Zn5PdLa6 [Cmmm, no. 65] by r²SCAN => wavelength (dip in reflectance) 650 nm, reflectance (dip in reflectance) 57 %
Al5NiMg [P4/mmm, no. 123] by r²SCAN => wavelength (dip in reflectance) 390 nm, reflectance (dip in reflectance) 65 %